Calculations on the attack of two HF on the Si–O bond of Si(NH₂)(OH)₂–OSiH₃ (SiON cluster model) in water (microsolvated by 3 additional H2O, c(preassociated etchant) = 1 mol/L, associative path) with ωB97M-V/SMD//B3LYP-D4 (remark: this method missed its lab check) yield an electronic energy of INT3 (adduct) relative to the separated reactants of -115.4 kJ mol⁻¹, an electronic energy of the fourth transition structure (breaking of the Si–O bond) measured from the reactants at infinite separation of -102.9 kJ mol⁻¹ and an electronic energy of the product complex relative to the isolated reactants of -138.2 kJ mol⁻¹.

With ωB97M-V/SMD//B3LYP-D4, we obtain for the aqueous cleavage of the Al-P bond of Al(OH)2(H2O)-PH2 (a cluster model of AlP) by H3PO4 (3 further explicit waters, etchant at 1 mol/L, a path on which the metal first binds the new group) (remark: this method missed its lab check; includes the metal's uptake of water; the metal may hold too few waters) an electronic energy of INT3 with respect to the isolated reactants, target bond still intact and a new group other than water coordinated to the metal of -170.7 kJ mol⁻¹, an electronic energy of the fourth transition structure (breaking of the Al–P bond) measured from the reactants at infinite separation of -167.1 kJ mol⁻¹ and an electronic energy of the product complex relative to the isolated reactants of -191.3 kJ mol⁻¹.

Calculations on neutral aqueous hydrolysis of SiF₃–OSi(OH)₃ (a cluster mimicking SiO₂) at the Si–O bond (associative pathway in pure water, 2 extra explicit H2O) with ωB97M-V/SMD//B3LYP-D4 (remark: this method missed its lab check) yield an electronic energy of INT3 (adduct) relative to the separated reactants of -38.5 kJ mol⁻¹, an electronic energy of the fourth transition structure (breaking of the Si–O bond) measured from the reactants at infinite separation of -29.6 kJ mol⁻¹ and an electronic energy of the product complex relative to the isolated reactants of -37.1 kJ mol⁻¹.

With ωB97M-V/SMD//B3LYP-D4, we obtain for aqueous HF₂⁻ attack on the Si-H bond of the H-rich nitride or polysilazane model cluster SiH₂(NH₂)-H (with 3 extra explicit water molecules and 1 M etchant, via an associative route) (remark: this method missed its lab check) a third-intermediate electronic energy relative to separated reactants, after bond scission with a new group on the centre of -32.1 kJ mol⁻¹, an electronic energy ΔE of transition state 4 (H transfer) with respect to the free reactants of -22.7 kJ mol⁻¹ and an electronic energy of the product complex relative to the isolated reactants of -127.0 kJ mol⁻¹.